Computed values

crystal	symmetry	system	functional	remark	result
Ca2Pt2Ge	Fdd2	-	r²SCAN+D3(BJ)-ATM	-	N(E) within ~0.4 eV of E_F 0.366 states/eV per atom
orthorhombic Cs2AgAuCl2F4	Fmmm	-	DFT (r2SCAN)	-	cell volume per atom 23.0 Å³ per atom
orthorhombic Ni2Zr2Ge3 (110) surface	Cmcm	film thickness 7.6 Å	DFT-PBEsol	-	workfunction 3.66 eV
MoW3ReS9Te	Cm	-	MACE-MPA-0 (machine-learned potential)	doubtful: it includes the strain energy of another functional's geometry	formation energy per atom -0.66 eV per atom
cubic Ba8As4SeS	F-43m	-	hybrid DFT (HSE06)	doubtful	harmonic average of the effective mass of holes over crystal directions 1.616 m_0
tetragonal Nb4N5 (110) surface	I4/m	film thickness 14.5 Å	DFT-PBEsol	-	workfunction 3.57 eV
tetragonal CaRh2Ge2	I4/mmm	neutral Ge_i, 25-site supercell	DFT (r2SCAN)	-	largest atomic shift in the host crystal 0.565 angstrom
orthorhombic CsH2I	Pmmn	-	DFT (LDA)	without LO-TO splitting	maximum zone-center phonon frequency (no LO-TO splitting) 4000 cm-1
monoclinic Al2Ga3N3As2	C2	-	hybrid DFT (HSE06)	-	cell volume per atom 14.9 Å³ per atom
orthorhombic LaAuAl (100) surface	Imm2	film thickness 9.2 Å	hybrid DFT (HSE06)	-	N(E) within ~0.2 eV of E_F 0.691 states/eV per atom
rhombohedral Cd4SnS4Se (11-20) surface	R3m	film thickness 7.8 Å	hybrid DFT (HSE06)	-	calculated energy gap 1.16 eV
NiGe	P4/nmm	Pt substituting for Ni, 1 in 16	r²SCAN+rVV10	-	N(E) within ~0.4 eV of E_F 0.317 states/eV per atom